Computed values

Within rev-vdW-DF2, orthorhombic GaAl2BN4 (space group Pmm2) (pressure: 8 GPa) is found to have a longest B bond length in the first coordination shell of 1.465 angstrom and a ΔV/V0 of -15.65 %.
Within DFT (r2SCAN), V3B4 (space group Immm) (-2% biaxial strain in the (010) plane) is found to have a longest B bond length in the first coordination shell of 1.726 angstrom and an out-of-plane strain ε⊥ for the (010) orientation of 1.181 %.
orthorhombic MoCo2B4 (space group Immm) (-3% uniaxial deformation along [001]) was studied in DFT-PBE, where its longest B bond length in the first coordination shell equals 2.043 angstrom and its average Poisson strain equals 0.777 %.
orthorhombic FeCoB (space group Ima2) was studied in DFT-PBEsol, where its longest B bond length in the first coordination shell equals 2.139 angstrom.